First-principles data

non-crystalline InGaZnO4, In atom (with a share of the trapped electrons; neighbours O at 2.18, 2.19, 2.21, 2.24 and 2.40 Å; nearest metal In at 2.81 Å; 5.38 Å from the defect) at interstitial H (charge -1; as a hydroxyl; nearest metals Zn at 2.2 Å, Zn at 2.3 Å, Ga at 2.4 Å, In at 2.7 Å and In at 3.0 Å); r2SCAN (remark: such values missed their lab check, which had only other elements; a learned potential made the glass; it may ionize in a larger cell; metals trap two of the electrons, and in HSE06 such forms are almost never as stable as charge +1; includes a lasting rearrangement of the glass); ¹¹⁵In NMR quadrupolar coupling parameter C_Q 216 MHz; EFG tensor asymmetry 0.66